formula	symmetry	experiment	method	B_0 [GPa]
ordered Sc0.5Al0.5N	R-3m	-	DFT (PBEsol)	232
CdSnO3	R32	CdSnO3 (phase not stated): bulk modulus 185 GPa	PBE+D3(BJ)	144